Computed values

Calculations on La_i in La2Si2O7 (P1) with r2SCAN with HSE06 band edges yield a unpaired electrons (charge +3) of 0.00, a unpaired electrons (charge +2) of 1, a unpaired electrons (charge +1) of 0.00 and a unpaired electrons (charge 0) of 1.
With DFT-r2SCAN, we obtain for the (101) facet of CoPd7 intermetallic (I4/mmm) (outermost layer Pd, subsurface Pd, Pd, Pd, Pd, Pd and Co) a work function of 4.85 eV.
Calculations on the (001) facet of Ba2BiCu2S5 (barium bismuth copper sulfide) (C2/m) (outermost layer Ba, subsurface CuS and, on the other side, outermost layer S, subsurface Bi) with DFT-r2SCAN yield a mean surface energy of 0.53 J/m² and a mean tensile surface stress averaged over directions of -0.1 N/m.
Calculations on the (11-20) surface of Y2(CN2)3 (R-3c) (ending in CN2 (out of CN4) over 2 N (out of CN4) and 2 C, from the bulk band edges) with DFT-r2SCAN yield an ionization potential of 7.28 eV.